When neutral antisite Si on the Ge sublattice (site 4 of 8) in rhombohedral SiGe (R3m, #160) (48-atom cell, Si-rich) is calculated with DFT-r2SCAN, the energy of formation is 0.01 eV. When the (110) surface of Sc2HfPd3Ge3 (Amm2) (7.3 Å film) is calculated with DFT-r2SCAN, the surface energy is 1.84 J/m2. We ran DFT-PBEsol on hexagonal Sc₄InAl (P6̄m2, #187) and found that its softest optical mode frequency at q = 0 (negative if unstable) is 77.35 cm-1. When the (100) surface plane of tetragonal Ti₂NbZn (I4/mmm, #139) (3.9 Å film) is calculated with TM, the electron work function is 4.02 eV. When the (101̄0) surface plane of hexagonal HfAgZn (P6̄2m, #189) (6.7 Å film) is calculated with BEEF-vdW, the electron work function is 4.41 eV. We ran DFT-r2SCAN on C substituting for S in 1T-NbS2 (P-3m1) (12.5% C) and found that its D(E) averaged from about 0.4 eV below to about 0.4 eV above E_F is 0.348 states/eV per atom. We ran DFT-r2SCAN on substitutional Co on the Hg site in cinnabar-type mercury(II) telluride (8.33% Co) and found that its net magnetic moment of the simulation cell (spin only) is 3 Bohr magnetons and its maximum local spin moment is 2.363 Bohr magnetons. We ran DFT-HSE06 on the (110) surface plane of orthorhombic Sr₂Ni₃ (Cmce, #64) (4.5 Å film) and found that its electron work function is 1.93 eV.